DFT results

According to MS-PBEl, HfNbGe<sub>2</sub> (Imm2, orthorhombic) has a formation energy of -0.25 eV per atom.